gas-phase dissociation AlMeI2⁻ → AlI2 + CH3⁻
functional: ωB97M-V//ωB97X-D3(BJ)
remark: not checked against measurements
energy of dissociation at 0 K: 4.55 eV

gas-phase dissociation VMe4⁻ → VMe3⁻ + CH3
functional: ωB97M-V//ωB97X-D3(BJ)
remark: not checked against measurements
energy of dissociation at 0 K: 2.73 eV

F loss from ZrF(OH)₃⁺ to give Zr(OH)₃⁺ in the gas phase
functional: ωB97M-V//ωB97X-D3(BJ)
remark: not checked against measurements
energy of dissociation at 0 K: 2.22 eV

gas-phase dissociation GeMe2I⁺ → GeMeI + CH3⁺
functional: ωB97M-V//ωB97X-D3(BJ)
remark: not checked against measurements
energy of dissociation at 0 K: 4.69 eV

F loss from TaO₂F⁺ to give TaO₂⁺ in the gas phase
functional: ωB97M-V//ωB97X-D3(BJ)
remark: not checked against measurements
energy of dissociation at 0 K: 4.10 eV

gas-phase unimolecular decomposition of the SiFI cation to SiF + I⁺
functional: ωB97M-V//ωB97X-D3(BJ)
remark: not checked against measurements
energy of dissociation at 0 K: 3.93 eV

gas-phase dissociation La(iPrCp)⁺ (rearranged) → La + iPrCp⁺ (rearranged)
functional: ωB97M-V//ωB97X-D3(BJ)
remark: not checked against measurements; an atom's spin-orbit lowering may be too small
energy of dissociation at 0 K: 6.52 eV

gas-phase unimolecular decomposition of the TiI₂ cation to TiI + I⁺
functional: ωB97M-V//ωB97X-D3(BJ)
remark: not checked against measurements; includes a large, rough spin-orbit shift
energy of dissociation at 0 K: 5.79 eV

Cl loss from LaCl₃(C₂H₄)⁺ to give LaCl₂(C₂H₄)⁺ in the gas phase
functional: ωB97M-V//ωB97X-D3(BJ)
remark: not checked against measurements
energy of dissociation at 0 K: 1.34 eV

gas-phase dissociation Ga(OAc)2⁺ → Ga(OAc) + OAc⁺ (rearranged)
functional: ωB97M-V//ωB97X-D3(BJ)
remark: not checked against measurements
energy of dissociation at 0 K: 3.49 eV

gas-phase dissociation IrMe(CO)2⁺ → Ir(CO)2 + CH3⁺
functional: ωB97M-V//ωB97X-D3(BJ)
remark: not checked against measurements
energy of dissociation at 0 K: 4.09 eV

CdBr₂⁻(g) → CdBr(g) + Br⁻(g)
functional: ωB97M-V//ωB97X-D3(BJ)
remark: not checked against measurements
energy of dissociation at 0 K: 1.74 eV

gas-phase unimolecular decomposition of the CF₃Br cation to CF₂Br + F⁺
functional: ωB97M-V//ωB97X-D3(BJ)
remark: not checked against measurements; a structure keeps a stray imaginary mode
energy of dissociation at 0 K: 11.45 eV

gas-phase dissociation TeHMe⁺ → TeH + CH3⁺
functional: ωB97M-V//ωB97X-D3(BJ)
remark: not checked against measurements
energy of dissociation at 0 K: 3.58 eV

gas-phase unimolecular decomposition of the GeHFCl cation to GeFCl + H⁺
functional: ωB97M-V//ωB97X-D3(BJ)
remark: not checked against measurements
energy of dissociation at 0 K: 6.04 eV

gas-phase unimolecular decomposition of the TaHCl cation to TaCl + H⁺
functional: ωB97M-V//ωB97X-D3(BJ)
remark: not checked against measurements; includes a large, rough spin-orbit shift; a ground state's spin is unsure
energy of dissociation at 0 K: 8.78 eV

gas-phase dissociation Si(iPr)F2⁺ → SiF2⁺ + iPr
functional: ωB97M-V//ωB97X-D3(BJ)
remark: not checked against measurements
energy of dissociation at 0 K: 4.82 eV

removal of one neutral iodine atom from gaseous TaCl₄I⁻ to leave TaCl₄⁻
functional: ωB97M-V//ωB97X-D3(BJ)
remark: not checked against measurements; includes a large, rough spin-orbit shift; a ground state's spin is unsure
energy of dissociation at 0 K: 2.93 eV

SO₂Br⁻(g) → SOBr(g) + O⁻(g)
functional: ωB97M-V//ωB97X-D3(BJ)
remark: not checked against measurements
energy of dissociation at 0 K: 6.40 eV

gas-phase dissociation nPrSH⁻ (in loosely held pieces) → CH3CH2CHSH⁻ + H, parent molecule: 1-propanethiol
functional: ωB97M-V//ωB97X-D3(BJ)
remark: not checked against measurements; the ion is at best metastable
energy of dissociation at 0 K: 2.71 eV

InF₂I⁻(g) → InF₂(g) + I⁻(g)
functional: ωB97M-V//ωB97X-D3(BJ)
remark: not checked against measurements
energy of dissociation at 0 K: 2.02 eV

gas-phase dissociation 1-C4F8⁺ → CF2CFCF2CF2⁺ + F, parent molecule: octafluoro-1-butene
functional: ωB97M-V//ωB97X-D3(BJ)
remark: not checked against measurements
energy of dissociation at 0 K: 3.74 eV

gas-phase dissociation ZrCl3(OMe)⁺ → ZrCl2(OMe) + Cl⁺
functional: ωB97M-V//ωB97X-D3(BJ)
remark: not checked against measurements
energy of dissociation at 0 K: 7.42 eV

gas-phase dissociation Ru(Me-amd)2⁺ → Ru(Me-amd) + Me-amd⁺ (rearranged), Me-amd: N,N'-dimethylacetamidinato
functional: ωB97M-V//ωB97X-D3(BJ)
remark: not checked against measurements; a ground state's spin is unsure
energy of dissociation at 0 K: 6.39 eV

removal of one neutral oxygen atom from gaseous TaOF⁻ to leave TaF⁻
functional: ωB97M-V//ωB97X-D3(BJ)
remark: not checked against measurements
energy of dissociation at 0 K: 8.79 eV

the gas-phase dissociation MoCp2(NH2)2⁺ (rearranged) → MoCp2(NH2)⁺ + NH2
functional: ωB97M-V//ωB97X-D3(BJ)
remark: not checked against measurements
energy of dissociation at 0 K: 1.24 eV

gas-phase dissociation ZnMe(SMe)⁻ → Zn(SMe)⁻ + CH3
functional: ωB97M-V//ωB97X-D3(BJ)
remark: not checked against measurements; the ion is at best metastable
energy of dissociation at 0 K: 1.44 eV

the gas-phase dissociation GaMe2(CH2tBu)⁻ → GaMe(CH2tBu) + CH3⁻
functional: ωB97M-V//ωB97X-D3(BJ)
remark: not checked against measurements; the ion is at best metastable
energy of dissociation at 0 K: 3.06 eV

the gas-phase dissociation WCl⁺ → W + Cl⁺
functional: ωB97M-V//ωB97X-D3(BJ)
remark: not checked against measurements; includes a large, rough spin-orbit shift; a ground state's spin is unsure
energy of dissociation at 0 K: 9.36 eV

the gas-phase dissociation IrOF3⁻ → IrF3⁻ + O
functional: ωB97M-V//ωB97X-D3(BJ)
remark: not checked against measurements; unsure, as CCSD(T) disagrees; a ground state's spin is unsure
energy of dissociation at 0 K: 4.96 eV

gas-phase dissociation Ti(NH2)3(NMe2)⁺ → Ti(NH2)3 + NMe2⁺
functional: ωB97M-V//ωB97X-D3(BJ)
remark: not checked against measurements; a ground state's spin is unsure; the ion is taken intact, though it has a lower isomer
energy of dissociation at 0 K: 4.71 eV

gas-phase dissociation Li(allyl)⁻ → Li + allyl⁻
functional: ωB97M-V//ωB97X-D3(BJ)
remark: not checked against measurements; more diffuse functions might bind the anion more
energy of dissociation at 0 K: 1.79 eV